DFT results

| formula | case | functional | remark | result |
|---|---|---|---|---|
| gas-phase dissociative ionization e⁻ + SiCl(NMe2)2 → SiCl(NMe2)⁺ + NMe2 + 2 e⁻ | - | r2SCAN-D4//ωB97X-D3(BJ) | not checked against measurements | thermochemical reaction threshold ΔE(0 K) 10.28 eV |
| gaseous AlMe2I | name: iododimethylaluminium | CCSD(T)//ωB97X-D3(BJ) | not checked against measurements | adiabatic electron affinity EA_ad 0.61 eV; vertical detachment energy of the anion 1.52 eV |